Calculated properties

According to HSE06 on r2SCAN geometries, an In atom (bonded to 5 O; to 6 O without the defect; 2.64 Å from the defect) at an O vacancy (charge +2; the missing O was bonded to 2 In, 1 Ga and 1 Zn; nearest metals Ga at 2.2 Å, In at 2.3 Å, In at 2.6 Å, Zn at 3.7 Å and Zn at 3.7 Å) in low-density a-InGaZnO4 model with ρ = 5.53 g·cm⁻³ (remark: such values missed their lab check, which had only other elements; a learned potential made the glass; includes a lasting rearrangement of the glass) has a quadrupole coupling C_Q of ¹¹⁵In of -164 MHz.

At the r2SCAN level, an In atom (bonded to 5 O at 2.06 to 2.25 Å) in amorphous phase of In-Ga-Zn-O with 3:1:2 cation stoichiometry (non-defective cell, melt-quench realization 5) (remark: such values missed their lab check, which had only other elements; a learned potential made the glass; the sign means little, as η is near 1) shows a quadrupole coupling C_Q of ¹¹⁵In of 262 MHz and a field-gradient asymmetry η of 0.94.